First-principles data

Q: What does PET-OMat-S (machine-learned potential) give for Cr₂As [P4/nmm, no. 129] (+2% biaxial strain parallel to (001))?
A: The ΔE vs. the undeformed cell is 6.158 meV/atom and the avg. in-plane stress (+ = tension) is 2.774 GPa.